* monoclinic Ba$_{2}$CaUO$_{6}$ (C2/m), vanadium dopant on a U site: HSE06 transition level above valence band (+2/+1) 0.81 eV, transition level below conduction band (+2/+1) 3.30 eV, transition level above valence band (+1/-1) 1.58 eV, transition level below conduction band (+1/-1) 2.53 eV
* monoclinic CuBSeS (Cc), Se vacancy defect (Vac$_{Se}$), in the growth regime where the defect forms most readily: r2SCAN with HSE06 band edges formation energy with Fermi level in mid gap 2.36 eV
* scheelite-type barium molybdate(VI) (I4$_{1}$/a), H in an interstitial position (H$_{i}$): HSE06 transition level above valence band (+1/0) 4.32 eV, transition level below conduction band (+1/0) 1.26 eV, transition level above valence band (0/-1) 4.69 eV, transition level below conduction band (0/-1) 0.90 eV
* rhombohedral CdAl$_{4}$As$_{4}$Se (R3m), O dopant on an As site (O$_{As}$), Wyckoff position 3a at (0, 0, 0.05), chemical potentials most favourable to the defect: r2SCAN with HSE06 band edges formation energy with Fermi level in mid gap 2.88 eV
* triclinic Ba$_{4}$TiN$_{4}$ (P-1), Fe dopant on a Ti site (Fe$_{Ti}$): HSE06 (remark: further charges may be stable) transition level above valence band (+2/+1) 0.53 eV, transition level below conduction band (+2/+1) 1.14 eV, transition level above valence band (+1/-1) 0.68 eV, transition level below conduction band (+1/-1) 0.99 eV
* alpha-Al2O3 (R-3c), Ca on Al's site next to interstitial Cu: PBE0 (remark: the host may rearrange around Ca_Al–Cu_i(-2); the host may rearrange around Cu_i(-1)) binding energy (positive if they attract) (Ca_Al(-1) + Cu_i(-1) → Ca_Al–Cu_i(-2)) 0.36 eV
* monoclinic Ba$_{2}$TiOF$_{6}$ (Cc), S dopant on a F site (S$_{F}$), Wyckoff position 4a at (0.06, 0.41, 0.18), chemical potentials most favourable to the defect: r2SCAN with HSE06 band edges (remark: further charges may be stable) formation energy with Fermi level in mid gap 1.31 eV
* monoclinic BaBi$_{2}$B$_{4}$O$_{10}$ (P2$_{1}$/c), O vacancy defect (Vac$_{O}$), 4e (0.44, 0.12, 0.41), under optimal growth conditions for forming this defect: r2SCAN with HSE06 band edges (remark: further charges may be stable) formation energy with Fermi level at valence band top (charge +2) -3.13 eV, formation energy with Fermi level at valence band top (charge +1) -0.50 eV, formation energy with Fermi level at valence band top (charge 0) 2.30 eV
* (10-11)-oriented trigonal antimony(III) iodide surface, top layer I, then I and Sb: r2SCAN+rVV10 outer atoms move out from slab middle (I) 0.06 Å
* (010)-oriented orthorhombic BaAl$_{4}$S$_{7}$ surface (Pmn2$_{1}$), top layer BaS$_{3}$, then 2 Al: r2SCAN filled surface states above valence top 1.06 eV, tensile surface stress averaged over directions 0.0 N/m
* double perovskite lanthanum zinc titanate, Ti vacancy defect (Vac$_{Ti}$), in the growth regime where the defect forms most readily: r2SCAN with HSE06 band edges formation energy with Fermi level at valence band top (charge +4) 1.67 eV, formation energy with Fermi level at valence band top (charge +1) 4.45 eV, formation energy with Fermi level at valence band top (charge 0) 5.46 eV, formation energy with Fermi level at valence band top (charge -2) 7.95 eV, formation energy with Fermi level at valence band top (charge -4) 10.59 eV
* (11-20)-oriented rhombohedral ordered LiTa$_{0.25}$Nb$_{0.75}$O$_{3}$ surface (R3), top layer half a plane of O, then half a plane of O and 2 O, from the bulk band edges: r2SCAN electron affinity 4.46 eV
* (10-1)-oriented X2-yttrium monosilicate surface, top layer O, then O and Y, from the bulk band edges: HSE06 electron affinity 1.58 eV
* tetragonal Y$_{2}$BiO$_{2}$ (I4/mmm), neutral O vacancy defect (Vac$_{O}$), O-rich limit: r2SCAN formation energy 6.40 eV
* (011)-oriented triclinic C$_{24}$H$_{32}$CuN$_{4}$O$_{6}$ surface (P-1), top layer 2 H (out of C$_{2}$H$_{3}$), then O, H (out of 3 H), 2 H (out of 3 H), 2 H, C, N, C$_{2}$H (out of C$_{2}$H$_{3}$) and 2 C: r2SCAN+rVV10 moment within spheres of topmost atoms (Cu) 0.66 μB
* PdCu3N (Pm-3m), (100) surface, ending in Cu2N over PdCu: r2SCAN work function 4.80 eV
* chalcostibite-type copper antimony diselenide, Se vacancy defect (Vac$_{Se}$), Wyckoff 4c, x = 0.12, y = 0.25, z = 0.32: r2SCAN+rVV10 with HSE06 band edges (remark: further charges may be stable) emission width at 300 K (hole capture at charge +1) 0.26 eV
* trigonal BaGeTeO$_{6}$ (P312), H in an interstitial position (H$_{i}$): r2SCAN with HSE06 band edges zero phonon line (hole capture at charge -1) 3.94 eV, relaxation energy (hole capture at charge -1) 1.36 eV, emission peak if radiative (hole capture at charge -1) 2.58 eV, emission width at 300 K (hole capture at charge -1) 0.72 eV
* zinc-blende InP (F-43m), Mg on In's site next to Si on In's site: HSE06 binding energy (positive if they attract) (Fermi level at the valence band's top) 0.32 eV, binding energy (positive if they attract) (Fermi level at mid-gap) 0.32 eV, binding energy (positive if they attract) (Fermi level at the conduction band's bottom) 0.32 eV, binding energy (positive if they attract) (between neutral defects) 1.67 eV
* Ba6Fe8S15 (I4/m), (110) surface, ending in S over Ba, from the bulk band edges: r2SCAN electron affinity 4.00 eV
* (10-10)-oriented trigonal Mg$_{2}$ZnO$_{3}$ surface (P-3m1), top layer O (out of MgO), then Mg (out of MgO) and ZnO: r2SCAN surface energy 2.12 J/m2
* (101)-oriented tetragonal LiGdCl$_{4}$ surface (I4$_{1}$/a), top layer Cl, then Li, from the bulk band edges: r2SCAN electron affinity 4.59 eV
* cristobalite-type BPO4 (I-4): r2SCAN energy above hull 0.0 meV/atom, cohesive energy 5.97 eV/atom, density 2.79 g/cm³; vs measured: density 2.807 g/cm³ (tetragonal, X-ray density, hydrothermally grown)
* Ba2TiSi2O8 (P4bm), P on Si's site, in the growth that favours it most: r2SCAN with HSE06 band edges (remark: further charges may be stable) formation energy with Fermi level in mid gap -0.48 eV